Formula & Symmetry & Functional & Remark & Result \\
\hline
Ag$_2$ZnSiO$_4$ & I-4, no. 82 & DFT-r2SCAN & - & EFG V$_{zz}$ (O) 4.52 ×10²¹ V/m²; electric field gradient asymmetry η at the oxygen nucleus 0.62; magnitude of e²qQ/h at the O site 2.80 MHz; highest nuclear quadrupole resonance frequency of oxygen 0.789 MHz \\
CoIr$_4$Al$_5$ & P4/mmm, no. 123 & DFT-r2SCAN & - & enthalpy of formation -0.95 eV/atom \\
C$_{13}$H$_{15}$NOS$_2$ & P2$_1$, no. 4 & r²SCAN+rVV10 & - & formation energy relative to the convex hull 151 meV/atom; crystal binding energy relative to isolated atoms 4.77 eV/atom; calculated density 1.44 g/cm3 \\
Ta$_4$Sn & C2/m, no. 12 & DFT-r2SCAN & - & total DOS at the Fermi energy calculated with SOC 0.86 per eV per atom \\
BaSr2CaRh & P4/mmm & DFT-r2SCAN & - & number of interstitial electrons per formula unit 0.14 \\
Y$_6$PdCu$_5$ & Cmmm, no. 65 & DFT-r2SCAN & metallic, and in good metals electrons carry most of the heat & bulk modulus divided by modulus of rigidity 2.18; longitudinal wave velocity 4.45 km/s; S-wave velocity V$_S$ 2.38 km/s; mean acoustic wave velocity 2.65 km/s; θ$_D$ 287 K; minimum lattice thermal conductivity κ$_{min}$ 0.68 W/(m K) \\
BaP & Pbca, no. 61 & r²SCAN+rVV10 & - & stiffness coefficient c$_{11}$ 58.3 GPa; stiffness coefficient c$_{12}$ 24.8 GPa; stiffness coefficient c$_{13}$ 25.1 GPa; stiffness coefficient c$_{22}$ 63.2 GPa; stiffness coefficient c$_{23}$ 31.3 GPa; stiffness coefficient c$_{33}$ 66.6 GPa \\
CsSH (cesium hydrosulfide) & I4/m, no. 87 & GW (G0W0@r²SCAN) & - & calculated band-gap energy 5.94 eV \\